Within DFT-HSE06, a N(O)-V(O) pair in ZnO (charge 0, spin 1/2, about Cs symmetry) (remark: this charge is never the stable one) is found to have an integrated spin density summed over all N sites of 0.07 electrons, an integrated spin density summed over all O sites of 0.29 electrons and an integrated spin density summed over all Zn sites of 0.64 electrons. A V(Si)-O(i) pair in β-Si3N4 (charge +3, spin 1/2, about C1 symmetry) was studied in DFT-HSE06, where its integrated spin density summed over all N sites equals 0.89 electrons, its integrated spin density summed over all O sites equals 0.05 electrons and its integrated spin density summed over all Si sites equals 0.05 electrons. O on N's site next to a vacancy of N in Si2N2O in Cmc21 (charge +1, spin 1/2, about C1 symmetry) was studied in PBEsol on HSE06 geometries (remark: this charge is never the stable one), where its integrated spin density summed over all N sites equals 0.18 electrons, its integrated spin density summed over all O sites equals 0.14 electrons and its integrated spin density summed over all Si sites equals 0.67 electrons.